Simulation summary

Crystal  Space group  Case  Theory  Remark  Result
amorphous SiOₓ with x = 1.5 (modelled as Si44O66)  -  one triplet O2 molecule, at one cell's bottleneck, in a ring of 7 Si and 5 O atoms, centred 1.99 Å from the nearest atom of the undisturbed glass, closest contact O to O 2.43 Å  r²SCAN+rVV10  not checked against measurements; the glass is a bond-switching model; the search can miss sites where the gas takes an electron or reacts  bottleneck energy of the easiest permeation path through the glass, relative to the permeant in vacuum 0.94 eV; diffusion activation energy ED (maximum along the most favourable pathway through the glass, measured from the most stable site) 1.26 eV; change in the permeation barrier due to zero-point motion 0.05 eV
Si(111), with one OH on each top Si atom  -  reaction O-H* + InMe3 → O-InMe2* + CH4 (first ligand exchange), 1.15 nm² cell  r²SCAN+rVV10  not checked against measurements  ΔE_ads of the pre-reaction complex (negative when bound) -0.84 eV; ΔE_rxn (separated reactants → separated products) -1.61 eV; reaction energy ΔEr before product desorption, referenced to the separated reactants -1.80 eV; desorption energy of the gaseous byproduct 0.19 eV
monoclinic O2Zr  -  interstitial Mn  DD-RSH-CAM  a lower state may be missing; less sure for a partly filled d or f shell; a charge may not be stable; this method missed its lab check  (-/3-) transition level below the conduction band 0.15 eV
HfO2/SiO2 bilayer on (110) silicon  -  Si atom (bonded to 3 O at 1.63 to 1.71 Å; 1.5 Å from the defect's centre; 1.1 Å into the amorphous SiO2 from the SiO2/HfO2 interface nearest the channel's upper face) at an O vacancy (charge 0; 0.6 Å into the amorphous SiO2 from the SiO2/HfO2 interface nearest the channel's upper face) in a stack  r²SCAN ΔSCF on HSE06 geometries  atoms' shifts narrowly missed their lab check; one small model of the interface; the frozen core made Si's shifts 12% too large in test molecules; includes this model's interface dipole  silicon 2p core-electron binding energy relative to its average inside the Si with the defect absent 2.04 eV
sinoite (N2OSi2)  -  O on the N site, N↑ − N↓ equivalent to 0 μB at q = -1 and 1 μB at q = -2, higher-lying local minimum at q = -1  DFT-HSE06  one charge is never the lowest (negative U); such barriers missed their lab check, and real ones can be far lower  classical activation energy for electron capture at charge -1, from the CC diagram 0.29 eV
rhombohedral Bi2Se3  R-3m  Fe on the Bi site  DD-RSH-CAM  -  r_min(Fe–Se), charge state q = 0 2.61 Å; Fe displacement from the ideal lattice site, charge state 0 0.24 Å; r_min(Fe–Se), charge state q = -1 2.67 Å; Fe displacement from the ideal lattice site, charge state -1 0.15 Å
N/Mo(110) at a coverage of 4.8 atoms/nm²  -  recoil ejection of N from the surface, outermost N atom with 3 N-Mo bonds to the surface, recoil along the outward surface normal, 0.84 nm² cell, 0 K  PBEsol on r²SCAN geometries  the same calculation in r2SCAN missed its lab check on differences between elements' cohesive energies  neutral N removal energy at frozen geometry 7.94 eV
hydroxylated α-Al2O3(1-102), with 4.1 terminal OH and 4.1 bridging OH per nm², after replacing 5.8 OH per nm² by F  -  removal of one surface atom as AlF3(g), 1.22 nm² cell  HSE06//r²SCAN+rVV10  not checked against measurements; a rebuilt layer, which a real surface needn't reach; an upper bound; the starting surface has a lower form  removal energy of the most easily removed site found, with surface species providing any ligands 4.83 eV
cubic AsB  F-43m  substitutional Cd on the B site at the As-core 90° Shockley partial, Burgers vector 1/6⟨112⟩, line along ⟨110⟩, glide plane (111), core structure: glide set, with the double-period reconstruction, one defect per 13.5 Å of line  DFT-r2SCAN  -  nearest-neighbor distance of Cd at the dislocation core, charge state -1 2.44 Å; Löwdin charge on Cd at the dislocation core in charge state -1 1.30 e; distance of the lowest-energy site from the dislocation core centre, charge state -1 3.3 Å; excess Voronoi cell volume in the defect-free core at its preferred segregation site (charge state -1) 9.9 %
a-In2O3  -  O atom (bonded to 4 In; 3.17 Å from the defect) at interstitial H (charge -1; as H on metal; nearest metals In at 1.9 Å, In at 2.7 Å, In at 2.9 Å, In at 3.1 Å and In at 3.2 Å)  HSE06 on r²SCAN geometries  such values missed their lab check; a learned potential made the glass; usually not the lowest form at this charge  ¹⁷O QCC (C_Q) -2.07 MHz
amorphous In-Ga-Zn oxide (In:Ga:Zn = 1:1:2)  -  O atom (neighbours Ga at 1.76 Å (which has 3 O), Zn at 1.97 Å (4 O), Zn at 2.02 Å (5 O); 2.72 Å from the defect) at an O vacancy holding one H (charge +1; as H on metal; the missing O was bonded to 2 Ga and 1 Zn; nearest metals Ga at 1.7 Å, Zn at 2.1 Å, Ga at 2.4 Å, Zn at 3.5 Å and Zn at 3.6 Å)  LAK ΔSCF on r²SCAN geometries  not checked against measurements; a learned potential made the glass; without the cell's charged background, about 0.2 eV higher per unit of positive charge  O 1s BE shift vs. mean O BE of the defect-free film 0.14 eV
t-ZrO2 (101) slab in vacuum (P42/nmc, 6 cation layers)  -  indexed on a 3.6 × 3.6 × 5.2 Å cell, with 2 H2O taken up on each face, doped with 2 Al for Zr and 1 O vacancy per 45 Å² cell, dopants in the outermost cation layer  r²SCAN+rVV10  not checked against measurements; includes a lasting rearrangement of the host; sensitive to the arrangement of H; the k-mesh can miss a band edge  E_vac − E_VBM at the surface closest to the dopants 7.11 eV; E_vac − E_VBM at the far surface 6.88 eV; EA (surface nearest the dopants) 2.52 eV; electron affinity χ on the far side of the film 2.30 eV; theoretical energy band gap (counting any surface states) 4.58 eV
amorphous In-Ga-O with In:Ga = 1:1  -  In atom (neighbours O at 2.04, 2.07 and 2.20 Å; nearest metal Ga at 3.03 Å; 1.58 Å from the defect) with the most spin in its sphere at an O vacancy with one H 3.2 Å away (charge 0; as H on metal; the missing O was bonded to 1 In and 2 Ga; the metals nearest to the vacant site are In at 1.6 Å, Ga at 2.0 Å, Ga at 2.7 Å, Ga at 3.5 Å and In at 3.7 Å)  DFT-r2SCAN  a learned potential made the glass; this form is never the stable one in HSE06  Ns↑ − Ns↓ in the atom's PAW sphere 0.156 electrons; p-projected spin density integrated over the atomic PAW sphere 0.116 electrons; d-projected spin population within the atomic PAW sphere -0.004 electrons
CuAu-I ordered As2GaIn  -  As on the Ga site, net spin moment: 1 μB for charge +1, 0 μB for charge 0  DD-r²SCAN  such values missed their lab check  energy released on relaxing charge state +1 from the equilibrium geometry of charge state 0 to its own 0.12 eV; Huang–Rhys factor S for relaxation in charge state +1 from the geometry of charge state 0 8.1; effective phonon energy ħΩ in charge state +1, along the +1/0 configuration coordinate 14 meV; energy released on relaxing charge state 0 from the equilibrium geometry of charge state +1 to its own 0.12 eV; Huang–Rhys factor S for relaxation in charge state 0 from the geometry of charge state +1 7.8; effective phonon energy ħΩ in charge state 0, along the +1/0 configuration coordinate 14 meV
clean (101) face of TiO2 in the anatase structure  -  N atom (in C2H6N; bonded to 2 C, and to Ti of the surface; one of 2 alike) of the adsorbed product of the step Hf(NMe2)3* → Hf(NMe2)2* + NMe2* (earlier: Hf(NMe2)4 dissociates at its bond to NMe2), surface coverage 0.86 nm⁻²  r²SCAN ΔSCF on r²SCAN+rVV10 geometries  its lab check passed, but had no case like this; the product may have lower forms  EB(N 1s) (adsorbate-free surface E_vac = 0, calibrated to one experimental line) 403.24 eV
diamond-cubic Ge  Fd-3m  interstitial F next to interstitial O, at the measured lattice, charge +1, Cs symmetry, local vibrational mode: the 3rd highest of 4, mainly a stretch of Ge-F  RPBE  -  harmonic mode frequency ω (64-site supercell, Brillouin zone sampled at one point) 423 cm^-1
monoclinic HfO2  P21/c  Mg on the Hf site, charge state -2  HSE06 (partly with r²SCAN force constants) + T-matrix  not checked against measurements; the defect's scattering is probably a little low; a charged defect's resonance can depend on the cell's size; the host's anharmonic force constants fit less well than usual  lowest-lying phonon scattering resonance frequency, phase-shift derived, sharp or broad 4.5 THz
MgZnSe2  P-4m2  interstitial P, an ordered alloy  r²SCAN+rVV10  the spin is unsure; a lower state may be missing; the guest may have taken a host atom's site  no. of unpaired e⁻ (charge +3) 0.0
adsorbate-free Rh(111)  -  Cl atom (bonded to W, and to Rh of the surface) of intact adsorbed WOCl4, surface coverage 1.01 nm⁻²  r²SCAN ΔSCF on r²SCAN+rVV10 geometries  its lab check passed, but had no case like this; partly dissociated, with a bond stretched by over 18%; at best metastable, as a reacted form is lower  Cl 2p3/2 binding energy (referenced to the Fermi level, calibrated to one measured line) 198.91 eV
wurtzite GaN with In on 16.7% of the cation sites  -  (0001) film at -1% biaxial strain, one quasi-random Ga40In8N48 cell, lowest unconstrained path found for polarization reversal in 48 formula units  HSE06 on r²SCAN+rVV10 geometries  -  theoretical energy band gap (at the transition state) 2.70 eV
Y2Si2O7 (amorphous)  -  reaction Si-O + HF → Si-F + H-O of one molecule with one Si-O bond, for one 1.57 Å Si–O bond chosen for a low-energy transition state, attacked Si bonded to 4 O, leaving O bonded to 1 Si and 2 Y at 125° and 140° to that bond  r²SCAN+rVV10  this method missed its lab check on reaction energies; a learned potential made the glass; other bonds change too; the search is unsure in glasses with a metal; the attacked bond doesn't fully break  ΔE_rxn (vs. free molecule + empty glass, negative = favourable) -0.44 eV
amorphous Ga-Zn-O with Ga:Zn = 5:1  -  Ga atom (bonded to 5 O; 3.47 Å from the defect) at interstitial H (charge -1; as a hydroxyl; nearest metals Ga at 2.4 Å, Ga at 2.5 Å, Zn at 2.8 Å, Ga at 2.9 Å and Ga at 3.0 Å)  HSE06 on r²SCAN geometries  such values missed their lab check; a learned potential made the glass; metals trap two of the electrons; includes a lasting rearrangement of the glass  quadrupole interaction constant C_Q of the ⁷¹Ga nucleus 7.2 MHz
the reaction SiCl4* → SiCl3* + Cl* on Si-terminated PtSi(011) (axes b < a < c) precovered with 5.7 Cl per nm²  -  1.58 nm² cell  harmonic transition-state theory on r²SCAN+rVV10//rev-vdW-DF2  the same calculation in rev-vdW-DF2 missed its lab check on clean surfaces' barriers; the barrier may be too high, as the path starts above the reactants' lowest state; the saddle has no imaginary mode on a rigid slab; the layer rearranges into a higher form than its reference, and a lower one may exist; may be too fast, as any rise to the separated fragments isn't counted  log10 of the reactive sticking coefficient at 300 °C, neglecting site blocking by the layer -21.3
adsorbate-free Cu(100)  -  surface Cu atom (bonded to 8 Cu, and to N of the adsorbate; 0.3 Å above the adsorbate-free surface's top heavy atom) beside intact adsorbed SiMe3(NMe2), surface coverage 0.99 nm⁻²  r²SCAN+rVV10  -  minimum Cu–Cu bond length 2.54 Å; length of the longest copper–copper bond 2.65 Å; d(Cu–N_ads) 2.27 Å